DFT results

1. Ag2MnGeS4 (No. 82), ↑↑↓: PBEsol largest local spin magnetic moment μ_spin 4.075 μ_B, energy difference ΔE with respect to the FM-initialised solution -17.47 meV per Mn atom
2. H2V2O5 (No. 12), +2.4% biaxial strain in (001), no Poisson relaxation: r2SCAN largest local spin magnetic moment μ_spin 1.068 μ_B, energy relative to the unstrained structure 6.851 meV atom⁻¹, average of the two in-plane principal stresses (tension taken as positive) 5.149 GPa
3. CsOsBr6 (No. 166), at 4 GPa: rVV10+SOC (remark: doubtful: a missing or small moment may come from starting with too little spin, or none) largest local spin magnetic moment μ_spin 0.953 μ_B
4. Rb2UBr6 (No. 225), biaxially strained by +3% in the (001) plane: v2-sregTM largest local spin magnetic moment μ_spin 2.108 μ_B
5. BaSrTiRuO6 (No. 216), +3% axial strain in the [111] direction: HSE06 largest local spin magnetic moment μ_spin 1.485 μ_B
6. ScVTa2O8 (No. 3): mBEEF largest local spin magnetic moment μ_spin 1.903 μ_B
7. Rh4CoSi2 (No. 166), ferromagnetic alignment: HSE06 largest local spin magnetic moment μ_spin 2.245 μ_B
8. CsRbNiCl5 (No. 44): HSE06 largest local spin magnetic moment μ_spin 0.949 μ_B
9. NaTmSe2 (R-3m): HSE06 largest local spin magnetic moment μ_spin 1.958 μ_B
10. O (No. 92): optB86b-vdW largest local spin magnetic moment μ_spin 0.814 μ_B, structural energy difference relative to the C2/m form 4.80 meV atom⁻¹
11. HfVSe3Te (No. 6), moments aligned ferromagnetically: HSE06+D3(BJ) largest local spin magnetic moment μ_spin 1.767 μ_B
12. WTi2Se6 (No. 162): HSE06 largest local spin magnetic moment μ_spin 1.486 μ_B